We ran r²SCAN on HfZr₅BC₅ (No. 12) (NSP calculation) and found that its average volume per atom is 13.2 Å3/atom. We ran r2SCAN+rVV10 on Na2ZnCl4 (Pnma) and found that its average volume per atom is 24.3 Å3/atom. We ran r²SCAN on CsCl-type LuCd (Pm-3m) and found that its average volume per atom is 24.3 Å3/atom. We ran r²SCAN on La₅AgTe₄ (No. 87) and found that its average volume per atom is 33.8 Å3/atom. We ran r2SCAN+rVV10 on Cs₂PbO₂ (No. 2) and found that its average volume per atom is 27.8 Å3/atom. We ran r²SCAN on MoCr₇ (No. 166) and found that its average volume per atom is 13.3 Å3/atom. When ZnTiNb₂O₈ (No. 15) is calculated with r²SCAN, the average volume per atom is 11.0 Å3/atom. We ran r2SCAN+U on CaMnTeO₆ (No. 149) and found that its average volume per atom is 12.4 Å3/atom.